Q: What does DFT (LDA) give for CaP2Sn (I-42d)?
A: The volume per atom is 25.2 Å³/atom.

Task: estimate the DFT-HSE06 result for Ag2CdGeS2Se2 (Fmm2).
Answer: formation energy per atom -0.42 eV atom⁻¹

Q: What does PET-OMat-S+D3(BJ) (machine-learned potential) give for Sr5Se4Te (Immm)?
A: The minimum optical phonon frequency ω_min at the Γ point (imaginary modes negative) is 54.18 1/cm.

Task: estimate the r2SCAN+rVV10 result for In5NP4 (Imm2).
Answer: volume per atom 23.1 Å³/atom

Q: What does DFT-HSE06 give for MgTe (Fm-3m) (+1.5% biaxial strain in the (111) plane)?
A: The calculated band gap E_g is 0.87 eV.
When unstrained MgTe (phase not stated) is measured, the band gap is 3.49 eV.

Task: estimate the EAM (force field) result for AlCu2Pd (F-43m).
Answer: volume per atom 13.9 Å³/atom

Q: What does rVV10+SOC give for Ga3InPSb3 (P3m1) (+2% uniaxial strain along [0001], other dimensions held)?
A: The total energy per atom referenced to zero strain is 3.618 meV/atom and the σ (uniaxial, tension positive) is 1.917 GPa.

Q: What does DFT-r2SCAN give for Ga4Mn3ReSi4 (I4mm) (remark: doubtful)?
A: The hole effective mass m_h* harmonically averaged over directions is 0.712 m_e.